Simulation summary

| crystal | space group | system | method | remark | result |
|---|---|---|---|---|---|
| diffusion of the N vacancy along the Σ13 (320)[001] symmetric tilt grain boundary in rock-salt TiN | - | - | PBEsol | not checked against measurements | migration barrier (along [001]) 1.99 eV; migration barrier (along [2-30]) 3.28 eV; migration barrier in the easiest direction minus the bulk's -1.72 eV; migration barrier in the easiest direction minus the bulk's, plus the segregation energy -2.12 eV |
| diffusion of the pair of substitutional Ge and a vacancy on Ru sites along the Σ3 (112)[1-10] symmetric tilt grain boundary in CsCl-type RuAl | - | - | PBEsol | not checked against measurements; the defect's lowest form includes an antisite, and might come apart; a path might leave an antisite behind | migration barrier (along [1-10]) 2.24 eV; migration barrier (along [11-1]) 2.94 eV; migration barrier in the easiest direction minus the bulk's -0.28 eV; migration barrier in the easiest direction minus the bulk's, plus the segregation energy -1.36 eV |
| rhombohedral lanthanum aluminum oxide | - | vacancy-assisted diffusion of substitutional sulfur on oxygen sites, path: the lowest for long-range travel, charge +2 | r2SCAN | an unconfirmed saddle; not checked against measurements | migration barrier 1.25 eV |
| rock-salt ZrN | Fm-3m | Nb migration by the vacancy mechanism, path: the lowest for long-range travel, on Zr's site, paired with a vacancy of Zr | RPBE | not checked against measurements | migration barrier 4.00 eV |
| NbSi2 | P6222 | Cr migration by the vacancy mechanism, on Nb's site, paired with a vacancy of Nb | optB86b-vdW on r2SCAN geometries | not checked against measurements; an upper bound; activation energies built on it missed their lab check | migration barrier (along [010]) 4.76 eV; upper bound on the migration barrier (in all three dimensions) 4.88 eV; top of the highest hop in which the guest moves (above the lowest guest-vacancy pair) 4.76 eV |
| tungsten monocarbide (WC) | P-6m2, hexagonal | indium diffusion via vacancies, on W's site, paired with a vacancy of W | RPBE on r2SCAN geometries | not checked against measurements; activation energies built on it missed their lab check | migration barrier (within the (001) plane) 4.06 eV; upper bound on the migration barrier (in all three dimensions) 4.06 eV; top of the highest hop in which the guest moves (above the lowest guest-vacancy pair) 1.62 eV |
| rhodium monosilicide (RhSi) | Pnma, orthorhombic | germanium interstitial migration, axes b < a < c | optB86b-vdW on r2SCAN geometries | not checked against measurements | migration barrier (along [010]) 0.96 eV; migration barrier (within the (100) plane) 1.28 eV; migration barrier (in all three dimensions) 1.88 eV; solution energy at the highest saddle (against bulk Ge) 3.74 eV; energy of the true interstitial above the lowest form, where it takes a host atom's site 0.96 eV; migration barrier as a true interstitial, never resting on a host atom's site 0.83 eV |
| ScAl | Pm-3m | Co migration by the vacancy mechanism, on Al's site, paired with a vacancy of Al | PBEsol on r2SCAN geometries | not checked against measurements; the whole cell distorts, so it may depend on the cell's size; an upper bound; activation energies built on it missed their lab check | migration barrier (in all three dimensions) 2.54 eV; top of the highest hop in which the guest moves (above the lowest guest-vacancy pair) 2.17 eV |